Simulation summary

1. pristine W(110) slab, band of the Mo-Cl stretch of Cl bonded to Mo and W (mixed with the Mo-Cl stretch of Cl bonded to Mo and two W; one mode per cell) at the reacting site before the step MoCl3* → MoCl2* + Cl* (earlier: MoCl5 dissociates at its bond to Cl, then the fragment gives Cl to the face), 1.1 nm² surface cell: PBEsol (remark: such values missed their lab check in r2SCAN+rVV10; one Cl had left the Mo atom beforehand, which the equation doesn't show) harmonic wavenumber 310 cm-1
2. hexagonal TaN in P-6m2, Cl_{i} diffusion, parallel to [001], the direction of highest diffusivity, at equilibrium Cl replaces one N and pushes it off its site: PBEsol + harmonic transition-state theory on rescaled r2SCAN geometries and vibrations (remark: not checked against measurements; the small cell strains the interstitial, raising its energy; the small cell strains the saddle, raising its energy; a lower path may have been missed; most of the impurity would be trapped at vacancies, so a measured diffusivity would be lower; reaching this path from the most stable site may cost more) log10 of the diffusivity in m²/s (100 °C) -54.7, log10 of the diffusivity in m²/s (400 °C) -33.4, log10 of the diffusivity in m²/s (800 °C) -23.5, activation energy of diffusion (Arrhenius slope at 400 °C) 3.55 eV, log10 of the diffusion prefactor D0 in m²/s (400 °C) -6.8
3. HfO2:Er (Pca2₁, 6.25% cation-site substitution, 1.56% of O sites vacant for charge balance), (001)-oriented film at -2% biaxial strain, single Hf30Er2O63 special quasirandom structure, lowest unconstrained polarization-switching path found for 32 formula units: r2SCAN+rVV10 (remark: 4f levels left out) volume per cation site (at the transition state) 32.69 Å³, calculated band gap (at the transition state) 4.0 eV
4. baddeleyite-type HfO2, S–Ta defect pair (S_{O}–Ta_{Hf}), charge -1, spin 1, on the O site with 3 Hf at a mean 2.08 Å, about C1 symmetry, nucleus: Hf with 7 O at 2.06 to 2.25 Å, 3.32 Å from the atom with the most spin: PBEsol on HSE06 geometries (remark: hardly checked against measurements for such a metal; the isotropic part lacks core polarization) isotropic ¹⁷⁷Hf hyperfine coupling a 6.33 MHz, axial ¹⁷⁷Hf hyperfine coupling b (A∥ = a + 2b) 0.03 MHz
5. a-SiO2 (1.4 free OH nm⁻²), etch step (*O)3SiF + HF(g) + NH3(g) → (*O)2SiF2 + *OH + NH3(g) (HF breaking the Si-O back bond, with NH3 as the proton's relay), at the Si atom initially bonded to one F (1.58 Å) and three O (1.63, 1.63, 1.65 Å), 1.65 Å bond cleaved, 1.45 nm² surface cell: r2SCAN+rVV10 (remark: one patch of a glass that a learned potential made; one site of one small amorphous model; the surface is metastable, as it has a lower form) change in the cell's outward dipole (after the step, with any gaseous product gone, from the surface before the step) -0.05 e Å
6. CoCp(CO)2 adsorbed on Si-terminated CoSi2(111) precovered with 3.4 (Cp) per nm², supercell area of 1.49 nm²: r2SCAN+rVV10//rev-vdW-DF2 (remark: the same calculation in rev-vdW-DF2 missed its lab check on clean surfaces; the search may have missed a lower arrangement of the layer) adsorption energy (negative if bound) -0.77 eV
7. the reaction Ni(tmeda)Cl2* → Ni(CH3N(CH2)CH2CH2N(CH3)CH3)Cl2* + H* on Ni/Si-terminated NiSi(111) precovered with 2.6 H per nm², 1.54 nm² cell, tmeda: tetramethylethylenediamine: harmonic transition-state theory on optB88-vdW//rev-vdW-DF2 (remark: the same calculation in rev-vdW-DF2 missed its lab check on clean surfaces' barriers; only an estimate, as no saddle converged; may be too fast, as any rise to the separated fragments isn't counted) log10 of the reaction probability per collision from the gas (300 °C, if the layer doesn't block it) -6.7
8. CH3CH2I* → CH2CH2I* + H* step on the (0001) facet of Ru precovered with 1.3 DMBD per nm², 1.59 nm² cell, dmbd: 2,3-dimethylbutadiene: harmonic transition-state theory on r2SCAN+rVV10//rev-vdW-DF2 (remark: the same calculation in rev-vdW-DF2 missed its lab check on clean surfaces' barriers; any barrier to entering the layer is left out; may be too fast, as any rise to the separated fragments isn't counted; a reactant or product has no intact minimum; further bonds break past the saddle) log10 of the reaction probability per collision from the gas (300 °C, if the layer doesn't block it) 0.0
9. the aqueous cleavage of the Sn-O bond of Sn(OH)3-OSn(OH)3 (a cluster model of SnO2) by acid hydrolysis with H3O⁺, 6 further explicit waters, etchant at 1 mol/L, hydrolysis: LC-ωPBE-D3(BJ)/SMD//B3LYP-D4 (remark: this method missed its lab check; includes the metal's uptake of water; the metal may hold too few waters; forms with a further bridge, which can be much lower, were left out) Gibbs energy of the reactant complex relative to the separated reactants (25 °C) -125.4 kJ/mol, Gibbs energy of the transition state relative to the separated reactants (Sn-O breaks and 2 H transfers, 25 °C) -64.8 kJ/mol, Gibbs energy of the product complex relative to the separated reactants (25 °C) -98.3 kJ/mol
10. intermediate in the gas-phase ligand-exchange reaction Ni(CH3)Cl + Al(CH3)3 → Ni(CH3)2 + Al(CH3)2Cl, S = 1, with both the original and the newly formed bonds: r2SCAN-D4//ωB97X-D3(BJ) (remark: not checked against measurements) enthalpy at 298 K relative to the separated reactants -142.2 kJ/mol
11. Cl substituting for Co at the coincidence interface of Si-terminated CoSi2(111) with bcc Ta(110), one solute atom per 1.22 nm², matched at 5:8 surface cells, rotated by 24.7°, Ta strained by 0.5% and -1.5%: PBEsol (remark: not checked against measurements; an idealized interface, with no sites tried inside the Ta; the solute relaxes over 1 Å off that site) segregation energy from a substitutional site in bulk CoSi2 (negative if bound) (most stable site) -0.80 eV
12. the gas-phase abstraction CoH(PF3)4 + H → Co(PF3)4 + H2: ωB97X-D3(BJ) Co-H distance (reacting bond in the first reactant) 1.48 Å, Co-H Mayer bond order (reacting bond in the first reactant) 0.64, Hirshfeld charge on the Co in the first reactant -0.29 e